First-principles data

compound	symmetry	case	method	lattice constant a [angstrom]	b-axis length [angstrom]	lattice parameter c [angstrom]	average distance from the impurity site to the 4 nearest atoms [angstrom]	relative change in volume per atom [%]
Cd3HgSe4	Pmn21	point defect Au_Hg, 1-in-4 replacement	r²SCAN	8.630	7.502	7.112	2.596	-0.900